S at a substitutional site paired with a H interstitial (S_C–H_i) in diamond (C) (charge 0, spin 1/2, about Cs symmetry, nucleus: C with 3 C at 1.47 to 1.55 Å and 1 S at 1.71 Å, 1.71 Å from the atom with the most spin, mean of 2 alike) was studied in PBEsol on HSE06 geometries, where its carbon-13 contact hyperfine coupling equals 52.5 MHz, its dipolar ¹³C hyperfine coupling constant T (A∥ = a_iso + 2T) equals 6.09 MHz and its N↑ − N↓ in the atom's Voronoi cell equals 0.069 electrons.